With rev-vdW-DF2, we obtain for Zn_Co in CoAl(110) (Al/Co-terminated, site depth 4.1 Å) (remark: this method missed its lab check on pure metals) an E$_{sub}$ (Zn from Zn(s), Co to FM Co(s)) of 1.70 eV.
With r2SCAN+rVV10 on rescaled rev-vdW-DF2 geometries, we obtain for I in place of one Sc atom 2.6 Å below the Al/Sc-terminated Al3Sc(111) surface (I relaxes off the site) (remark: the same calculation in rev-vdW-DF2 missed its lab check on pure metals; metastable, as a structure with a displaced host atom lies lower) an energy to replace one scandium atom with iodine, referred to gaseous HI less half a molecule of H$_{2}$ and to solid scandium of 3.79 eV and an impurity segregation energy, E(this site) − E(same site type 4.9 Å deep) of -2.07 eV.
With RPBE on rescaled rev-vdW-DF2 geometries, we obtain for the Al-terminated Al$_{3}$Ti(110) slab with W substituted at one Al site 5.4 Å below the surface (remark: the same calculation in rev-vdW-DF2 missed its lab check on pure metals) a ΔE$_{sub}$ (W from W(s), Al to Al(s)) of 1.45 eV.
Calculations on stepped Ir(211) with one Ir atom at a depth of 2.2 Å replaced by Ag with BEEF-vdW on rescaled rev-vdW-DF2 geometries (remark: the same calculation in rev-vdW-DF2 missed its lab check on pure metals) yield a ΔE$_{sub}$ (Ag from Ag(s), Ir to Ir(s)) of 1.31 eV and an impurity segregation energy, E(this site) − E(same site type 4.6 Å deep) of -0.34 eV.
With r2SCAN meta-GGA, we obtain for Hf on Ti's site in amorphous Ti42C17N41 (mean over sites) (remark: not checked against measurements; a learned potential made the glass) a substitutional formation energy referenced to bulk Hf and bulk Ti of 0.19 eV.
With BEEF-vdW on rescaled rev-vdW-DF2 geometries, we obtain for B in place of one Rh atom in the top plane of the stepped Rh(211) surface (B relaxes off the site) (remark: the same calculation in rev-vdW-DF2 missed its lab check on pure metals) a formation energy of substitutional B at the Rh site relative to BH$_{3}$(g) − 3/2 H$_{2}$(g) and Rh(s) of -1.41 eV and an impurity segregation energy, E(this site) − E(same site type 4.5 Å deep) of -1.68 eV.
With RPBE on rescaled rev-vdW-DF2 geometries, we obtain for a single P_Si defect 4.4 Å beneath the Si-terminated t-MoSi$_{2}$(112) surface (remark: the same calculation in rev-vdW-DF2 missed its lab check on pure metals) a formation energy of substitutional P at the Si site relative to PH$_{3}$(g) − 3/2 H$_{2}$(g) and Si(s) of 0.22 eV.
With rev-vdW-DF2, we obtain for Pt substituting for one Si atom in the outermost atomic layer of Si-terminated NbSi$_{2}$(10-12) (remark: this method missed its lab check on pure metals) a ΔE$_{sub}$ (Pt from Pt(s), Si to Si(s)) of 0.80 eV and an impurity segregation energy, E(this site) − E(same site type 4.1 Å deep) of -0.29 eV.
Calculations on substitutional Hf at the Ti site 4.7 Å below the Si-terminated C54-TiSi$_{2}$(111) surface (a < b < c setting) with rev-vdW-DF2 (remark: this method missed its lab check on pure metals; the clean surface is partly reconstructed) yield a ΔE$_{sub}$ (Hf from Hf(s), Ti to Ti(s)) of 0.34 eV.
With rev-vdW-DF2, we obtain for Mo(110) with one Mo atom 4.4 Å below the surface replaced by In (remark: this method missed its lab check on pure metals) a formation energy of substitutional In at the Mo site relative to InH$_{3}$(g) − 3/2 H$_{2}$(g) and Mo(s) of -1.10 eV.
Calculations on Al_Si in NiSi(111) (Ni/Si-terminated, site depth 4.9 Å) (b < a < c setting) with rev-vdW-DF2 (remark: this method missed its lab check on pure metals) yield a ΔE$_{sub}$ (Al from Al(s), Si to Si(s)) of -0.10 eV.
Calculations on Ta(110) with one Ta atom 2.2 Å below the surface replaced by Ga with RPBE on rescaled rev-vdW-DF2 geometries (remark: the same calculation in rev-vdW-DF2 missed its lab check on pure metals) yield a formation energy of substitutional Ga at the Ta site relative to GaH$_{3}$(g) − 3/2 H$_{2}$(g) and Ta(s) of -1.03 eV and an impurity segregation energy, E(this site) − E(same site type 4.6 Å deep) of 0.34 eV.
Calculations on Al-terminated RuAl(100) with one Ru atom 4.3 Å below the surface replaced by Sb with BEEF-vdW on rescaled rev-vdW-DF2 geometries (remark: the same calculation in rev-vdW-DF2 missed its lab check on pure metals) yield a formation energy of substitutional Sb at the Ru site relative to SbH$_{3}$(g) − 3/2 H$_{2}$(g) and Ru(s) of 0.33 eV.
Calculations on Ga in place of one Rh atom 0.5 Å below the Si-terminated MnP-type RhSi(011) surface (axes b < a < c, Ga relaxes off the site) with rev-vdW-DF2 (remark: this method missed its lab check on pure metals) yield a formation energy of substitutional Ga at the Rh site relative to GaH$_{3}$(g) − 3/2 H$_{2}$(g) and Rh(s) of -0.21 eV.
With RPBE on rescaled rev-vdW-DF2 geometries, we obtain for C_Rh in RhAl(110) (Al/Rh-terminated, site depth 2.3 Å) (C displaced from the lattice site after relaxation) (remark: the same calculation in rev-vdW-DF2 missed its lab check on pure metals; metastable, as the impurity lies over 1 eV lower away from the site) a ΔE$_{sub}$ for C replacing Rh, with μ(C) = E(CH$_{4}$, gas) − 2 E(H$_{2}$, gas) and μ(Rh) = E(solid Rh) per atom of 6.51 eV and an impurity segregation energy, E(this site) − E(same site type 4.3 Å deep) of -0.35 eV.
With rev-vdW-DF2, we obtain for the Si-terminated PtSi(011) slab with N substituted at one Si site 1.9 Å below the surface (axis convention b < a < c, N relaxes away from the substitutional site) (remark: this method missed its lab check on pure metals; metastable, as a structure with a displaced host atom lies lower) a formation energy of substitutional N at the Si site relative to NH$_{3}$(g) − 3/2 H$_{2}$(g) and Si(s) of 3.41 eV.